Calculated properties

DFT (r2SCAN) predicts that Hf5Si4 (space group P41212) has a shear modulus of 95 GPa and a Young's modulus of elasticity of 237 GPa. DFT (r2SCAN) gives Fe7Ga (space group I4/mmm) a calculated band gap Eg of 0.00 eV. As measured, RhSbAs (P21/c) has a band gap of 0.4 eV (ceramic, 300 to 500 K, approximate thermal gap, sintered sample, resistivity vs temperature). hybrid DFT (HSE06) gives monoclinic RhSbAs (space group P2_1/c) a calculated band gap Eg of 0.60 eV. DFT (r2SCAN) predicts that orthorhombic Au2Pt2Mg7 (space group Imm2) has a K0 of 77 GPa.